Crystal; Method; Remark; Defect segregation energy with respect to bulk RhAl (negative = bound) [eV]
diffusion of the substitutional Mn–V_Al complex along the [1-10]-axis Σ3 (111) symmetric tilt grain boundary of RhAl (CsCl type); RPBE; not checked against measurements; -0.75